bixbyite In2O3 [Ia-3], S6-symmetric In site by PBEsol => on-site spring constant k_min of indium in the most compliant direction 9.8 eV/Å², In self-force constant in the principal direction of intermediate stiffness 18.2 eV/Å², largest eigenvalue of the on-site force-constant matrix of In 18.2 eV/Å²